Within revPBE, hexagonal close-packed lutetium is found to have a spin moment per Lu atom of 0.00 μB.